crystal	space group	method	result
MnZrF₆	No. 194	r2SCAN+U	atomic volume 17.6 Å³/atom
CsH₂P₃O₉	No. 1	r2SCAN meta-GGA	electronic contribution to the dielectric constant from r2SCAN 2.05